DFT results

Q: What does WC give for In4As2PSb (P-42m) (remark: doubtful: it includes the strain energy of another functional's geometry)?
A: The ΔE_mix vs. P-43m In4P3Sb and P-43m In4As3Sb is 1.863 meV/atom.